We ran SevenNet-l3i5 (machine-learned potential) on the (11-20) surface of CuSnSb [P3m1] (6.1 Å film) and found that its E_surf is 0.30 J/m².
We ran r2SCAN+rVV10+SOC on an Al4GaN2As3(11-20) slab [R3m] (7.3 Å film) (remark: doubtful: it includes the strain energy of another functional's geometry) and found that its E_surf is 0.28 J/m².
We ran HSEsol on a Zn4Mg5(100) slab [I4/mmm] (8.7 Å film) (remark: doubtful: it includes the strain energy of another functional's geometry) and found that its E_surf is 0.83 J/m².
We ran rev-vdW-DF2 on an AuPtCa2(010) slab [Amm2] (5.8 Å film) (remark: doubtful: it includes the strain energy of another functional's geometry) and found that its E_surf is 1.10 J/m².
We ran DFT-PBEsol on a Sn2Ag2Ba3(001) slab [C2/m] (7.8 Å film) and found that its E_surf is 0.64 J/m².
We ran PET-OMat-S (machine-learned potential) on a NiHfGe(010) slab [Pnma] (9.6 Å film) and found that its E_surf is 1.93 J/m².
We ran optB88-vdW on the (010) surface of Hf5C4N [Immm] (4.6 Å film) (remark: doubtful: it includes the strain energy of another functional's geometry) and found that its E_surf is 2.15 J/m².
When the (001) surface of InCrO3 [Pnma] (7.7 Å film) is calculated with DFT-r2SCAN (remark: not the ground state), the E_surf is 1.73 J/m².
We ran DFT-PBEsol on a Sn2Ge3SeTe4(010) slab [Imm2] (12.0 Å film) and found that its E_surf is 0.18 J/m².
When the (010) surface of Y6P5As [C2/m] (17.9 Å film) is calculated with r2SCAN+SOC (remark: doubtful: it includes the strain energy of another functional's geometry), the E_surf is 1.64 J/m².
We ran DFT-r2SCAN on a Zn2KCsAs2(11-20) slab [P-3m1] (6.3 Å film) and found that its E_surf is 0.45 J/m².
When the (010) surface of WSi2C3 [Imm2] (14.3 Å film) is calculated with DFT-PBEsol, the E_surf is 1.47 J/m².